Calculated properties

Calculations on SrAgP (P-6m2) with MS-PBEl yield a density of states within about 0.2 eV of the Fermi energy of 0.159 states/eV per atom and an avg. Fermi velocity v_F of 3.322 10⁵ m/s.

Calculations on MnFe₅P (#123) with HSE (remark: doubtful: the cell isn't fully relaxed) yield a density of states within about 0.2 eV of the Fermi energy of 0.351 states/eV per atom, a spin polarization around the Fermi energy of -3.02 % and a maximum local spin moment of 4.042 μB.

Calculations on LaNi₂B₂C (#139) (on the lattice of LaIr2B2C) with DFT-LDA yield a density of states within about 0.2 eV of the Fermi energy of 0.454 states/eV per atom.

With SCAN, we obtain for ordered Sn₀.₂Si₀.₈ (#74) a density of states within about 0.2 eV of the Fermi energy of 0.104 states/eV per atom.